Computed values

Q: What does r²SCAN give for tetragonal Br1 C2 N2 Ni1 Rb1 (I4/mmm, tetragonal)?
A: The bandgap pressure coefficient αP is -117 meV/GPa, the calculated volume deformation potential of the band gap aV is 2.98 eV, the calculated V(∂Eg^dir/∂V) is 2.19 eV, the slope of ln(magnetic moment) vs. ln(volume) is 0.08 and the bulk modulus of elasticity is 25.5 GPa.

Q: What does r2SCAN+rVV10 give for monoclinic C₆H₆LiNO₄ (P2₁/c, monoclinic)?
A: The bandgap pressure coefficient αP is -91.2 meV/GPa, the calculated volume deformation potential of the band gap aV is 2.06 eV, the calculated V(∂Eg^dir/∂V) is 1.68 eV and the bulk modulus of elasticity is 22.6 GPa.

Q: What does r²SCAN give for Zr2FeNiSb2 (R3m)?
A: The bandgap pressure coefficient αP is 5.5 meV/GPa, the calculated volume deformation potential of the band gap aV is -0.77 eV, the calculated V(∂Eg^dir/∂V) is -0.73 eV and the bulk modulus of elasticity is 139 GPa.

Q: What does r²SCAN give for Ba3Sc2F12 (P4/mbm)?
A: The bandgap pressure coefficient αP is 12.2 meV/GPa, the calculated volume deformation potential of the band gap aV is -0.82 eV, the calculated V(∂Eg^dir/∂V) is -0.82 eV and the bulk modulus of elasticity is 67.3 GPa.

Task: estimate the r²SCAN result for NbRuCuSn (F-43m).
Answer: bandgap pressure coefficient αP -5.8 meV/GPa, calculated volume deformation potential of the band gap aV 1.13 eV, calculated V(∂Eg^dir/∂V) -1.55 eV and bulk modulus of elasticity 194 GPa

Task: estimate the r2SCAN+U result for orthorhombic Mn1 O8 Ta1 V2 (Cmmm, orthorhombic).
Answer: bandgap pressure coefficient αP 12.6 meV/GPa, calculated volume deformation potential of the band gap aV -2.96 eV, slope of ln(magnetic moment) vs. ln(volume) 0.52 and bulk modulus of elasticity 235 GPa

Q: What does r²SCAN give for trigonal Al2 F9 In1 (P321, trigonal)?
A: The bandgap pressure coefficient αP is -11.7 meV/GPa, the calculated volume deformation potential of the band gap aV is 0.17 eV, the calculated V(∂Eg^dir/∂V) is 0.79 eV and the bulk modulus of elasticity is 14.5 GPa.

Q: What does r2SCAN+U give for orthorhombic Al2 Bi2 Fe2 O9 (Pbam, orthorhombic)?
A: The bandgap pressure coefficient αP is 4.6 meV/GPa, the calculated volume deformation potential of the band gap aV is -0.46 eV, the calculated V(∂Eg^dir/∂V) is -0.60 eV, the slope of ln(magnetic moment) vs. ln(volume) is 0.03 and the bulk modulus of elasticity is 100 GPa.

Q: What does r²SCAN give for monoclinic Ac1 Be1 Ce1 N3 (P2₁/m, monoclinic)?
A: The bandgap pressure coefficient αP is -5.1 meV/GPa, the calculated volume deformation potential of the band gap aV is 0.66 eV, the calculated V(∂Eg^dir/∂V) is 0.85 eV and the bulk modulus of elasticity is 128 GPa.

Q: What does r2SCAN+rVV10 give for triclinic C₂₂H₂₆Cd₂N₈O₁₈ (P1̄, triclinic)?
A: The bandgap pressure coefficient αP is -79.3 meV/GPa, the calculated volume deformation potential of the band gap aV is 1.54 eV, the calculated V(∂Eg^dir/∂V) is 1.43 eV and the bulk modulus of elasticity is 19.4 GPa.

Q: What does r²SCAN give for orthorhombic Cu2 O3 Sr1 (Cmmm, orthorhombic)?
A: The bandgap pressure coefficient αP is 3.5 meV/GPa, the calculated volume deformation potential of the band gap aV is -0.32 eV, the calculated V(∂Eg^dir/∂V) is -0.39 eV, the slope of ln(magnetic moment) vs. ln(volume) is 0.08 and the bulk modulus of elasticity is 89.6 GPa.

Q: What does r²SCAN give for trigonal La1 O6 Pd1 Sb1 (P312, trigonal)?
A: The bandgap pressure coefficient αP is 18.9 meV/GPa, the calculated volume deformation potential of the band gap aV is -2.71 eV, the calculated V(∂Eg^dir/∂V) is -2.97 eV and the bulk modulus of elasticity is 144 GPa.